Calculated properties

Task: estimate the PBEsol result for orthorhombic KPdH (space group Cmcm, No. 63).
Answer: calculated direct band gap 0.760 eV

Q: What does HSE06+D3 give for a sheet of Sn2ZnO3 (space group Pmmn) (2 layers)?
A: The calculated direct band gap is 2.255 eV.

Q: What does HISS+SOC give for a slab cut parallel to the (11-20) plane of TlCdInBr6 (slab thickness of about 10 Å)?
A: The calculated direct band gap is 4.086 eV.

Task: estimate the HSE06 result for a (11-20)-oriented trigonal MgHgZn2Te4 surface (space group P3m1, No. 156) (slab thickness = 11.0 Å).
Answer: calculated direct band gap 2.138 eV

Q: What does r2SCAN give for a (11-20)-oriented trigonal CaBi2O6 surface (space group P-31m, No. 162) (slab thickness = 8.3 Å)?
A: The calculated direct band gap is 1.138 eV.

Q: What does HISS give for a freestanding sheet of monoclinic ordered In0.25Ga0.75Se (space group Cm, No. 8) (2 layers thick)?
A: The calculated direct band gap is 2.597 eV and the harmonic mean of the directional hole effective masses is 3.473 m_e.

Q: What does HISS give for a (010)-oriented monoclinic GaAlPSb surface (space group Cm, No. 8) (slab thickness = 10.2 Å)?
A: The calculated direct band gap is 1.866 eV.

Q: What does LDA give for a (100)-oriented monoclinic Mg2HfO4 surface (space group C2/m, No. 12) (slab thickness = 21.1 Å)?
A: The calculated direct band gap is 3.893 eV.

Task: estimate the HSE06 result for a (010)-oriented monoclinic PbCd3S4 surface (space group Cm, No. 8) (slab thickness = 8.4 Å).
Answer: calculated direct band gap 2.359 eV

Q: What does rVV10 give for a freestanding sheet of trigonal HfW2O8 (space group P-3m1, No. 164) (3 layers thick)?
A: The calculated direct band gap is 3.716 eV.

Task: estimate the rVV10 result for a sheet of Ga6Se5S (space group Cm) (1 layer).
Answer: calculated direct band gap 1.812 eV

Task: estimate the HSE06@PBE result for the (010) surface of SiGe2N4 (space group P21/m) (7.6 Å film).
Answer: calculated direct band gap 2.260 eV

Q: What does r2SCAN give for a (11-20)-oriented rhombohedral Cd2In2O5 surface (space group R3m, No. 160) (slab thickness = 5.3 Å)?
A: The calculated direct band gap is 0.913 eV.

Q: What does HSE06+D3(BJ) give for trigonal AsSeCl (space group P3m1, No. 156)?
A: The calculated direct band gap is 1.754 eV and the harmonic mean of the directional hole effective masses is 0.817 m_e.

Q: What does HSE12 give for rhombohedral BeHgS2 (space group R3m, No. 160)?
A: The calculated direct band gap is 2.217 eV.

Q: What does LDA give for monoclinic Ba2PdPH (space group P2_1/m, No. 11)?
A: The calculated direct band gap is 0.529 eV.